ruthenium incorporated at one lattice site of the aluminum plane that terminates the (001) surface of theta-phase CuAl<sub>2</sub>, Ru relaxes off the site
functional: r2SCAN+rVV10 on rescaled rev-vdW-DF2 geometries
remark: the same calculation in rev-vdW-DF2 missed its lab check on pure metals; run without spin, though it may be magnetic
formation energy of substitutional Ru on the Al site (referenced to the elemental solids): -0.01 eV
impurity segregation energy, E(this site) − E(same site type 4.7 Å deep): 0.25 eV

(112) slab of tetragonal WSi<sub>2</sub> with one S atom substituted at the W site 3.1 Å below its Si-terminated surface, S relaxes off the site
functional: RPBE on rescaled rev-vdW-DF2 geometries
remark: the same calculation in rev-vdW-DF2 missed its lab check on pure metals
substitution energy ΔE<sub>sub</sub> (S reservoir: H<sub>2</sub>S gas minus H<sub>2</sub>, W reservoir: solid W): 3.82 eV
impurity segregation energy, E(this site) − E(same site type 5.1 Å deep): -0.79 eV

Ni in place of one Ti atom 1.8 Å below the Si-terminated C54-TiSi2(111) surface, axes a < b < c
functional: rev-vdW-DF2
remark: this method missed its lab check on pure metals; the clean surface is partly reconstructed
substitutional defect formation energy E<sub>f</sub> (μ_Ni from ferromagnetic bulk Ni, μ_Ti from bulk Ti): 1.64 eV
impurity segregation energy, E(this site) − E(same site type 4.7 Å deep): -0.40 eV

single boron atom substituted into the ruthenium lattice 4.6 Å beneath the (10-10) face
functional: rev-vdW-DF2
remark: this method missed its lab check on pure metals
formation energy of substitutional B at the Ru site relative to BH<sub>3</sub>(g) − 3/2 H<sub>2</sub>(g) and Ru(s): 0.93 eV

Hf substituting for one Ni atom at a depth of 2.1 Å in Al/Ni-terminated NiAl(110)
functional: BEEF-vdW on rescaled rev-vdW-DF2 geometries
remark: the same calculation in rev-vdW-DF2 missed its lab check on pure metals
formation energy of substitutional Hf on the Ni site, referenced to solid Hf and ferromagnetic solid Ni: 1.94 eV
impurity segregation energy, E(this site) − E(same site type 4.2 Å deep): -0.48 eV

B in place of one Ti atom 4.2 Å below the TiN(100) surface, B relaxes off the site
functional: rev-vdW-DF2
remark: this method missed its lab check on pure metals; run without spin, though it may be magnetic
formation energy of substitutional B at the Ti site relative to BH<sub>3</sub>(g) − 3/2 H<sub>2</sub>(g) and Ti(s): 3.14 eV

one C-for-Si substitution 2.7 Å deep in IrSi(011) with Si termination, axes b < a < c, C relaxes off the site
functional: rev-vdW-DF2
remark: this method missed its lab check on pure metals
formation energy of substitutional C at the Si site with respect to CH<sub>4</sub>(g) − 2 H<sub>2</sub>(g) and Si(s): 4.29 eV
impurity segregation energy, E(this site) − E(same site type 4.5 Å deep): -0.68 eV

single Ag-for-Rh substitution 0.5 Å deep in Si-terminated RhSi(011) (MnP prototype), axes b < a < c
functional: RPBE on rescaled rev-vdW-DF2 geometries
remark: the same calculation in rev-vdW-DF2 missed its lab check on pure metals
formation energy of substitutional Ag on the Rh site (referenced to the elemental solids): 1.69 eV
impurity segregation energy, E(this site) − E(same site type 3.3 Å deep): -0.44 eV